First-principles data

Formula	Symmetry	Functional	Remark	Heat of formation [eV/atom]
SnWSe4	P2/m, No. 10	SG4	doubtful: it includes the strain energy of another functional's geometry	-0.29